Calculated properties

Formula	System	Functional	Remark	Harmonic frequency ω [1/cm]
hexagonal GaN	beryllium–aluminum defect pair (Be_i–Al_Ga), charge +2, Cs symmetry, local vibrational mode: the 10th highest of 10 found about its light atoms, in a phonon gap	r2SCAN	its lab check passed, but had no case like this; further local modes may be missing	351